Simulation summary

Q: What does DFT (LDA) give for Zn2SeTe (P3m1)?
A: The ΔE_f is -0.4 eV per atom.

Task: estimate the PET-OMAD-S (machine-learned potential) result for VMoGeSi3 (Amm2) (at 3 GPa).
Answer: V/N 13 Å^3/atom

Q: What does DFT-r2SCAN give for Si4GeSn3 (Cmm2)?
A: The density of states within about 0.2 eV of the Fermi energy is 0.016 states/eV per atom.

Task: estimate the PBE0 result for HfSSe (P3m1) (-1.5% isotropic strain within the (0001) plane).
Answer: computed band gap 1.7 eV

Q: What does PET-OMat-S (machine-learned potential) give for CdZnS2 (R3m) (under uniaxial strain of -0.8% in the [0001] direction)?
A: The energy relative to the unstrained structure is 0.441 meV atom⁻¹ and the uniaxial stress (+ tensile, − compressive) is -0.745 GPa.

Task: estimate the PET-OMat-S (machine-learned potential) result for CsNaLi2Cl6 (P4/mmm) (at 4.5 GPa).
Answer: V/N 21 Å^3/atom

Task: estimate the DFT-PBEsol result for tungsten dinitride (WN2) (P63/mmc) (under uniaxial strain of +2.4% in the [0001] direction).
Answer: lowest zone-center optical phonon frequency (negative if imaginary) 124.0 cm⁻¹, average ε_∞ 14.07 and zero-frequency electronic refractive index (directional average) 3.751

Q: What does DFT-PBE give for YTlOSe (Pmm2) (+1.6% biaxial strain in the (010) plane)?
A: The a-axis length is 3.869 Å, the b-axis length is 4.562 Å, the unit-cell parameter c is 6.808 Å, the volumetric mass density is 5.365 g/cm3, the nearest-neighbor distance averaged over all atoms is 2.519 Å and the minimum first-shell distance around Tl is 2.999 Å.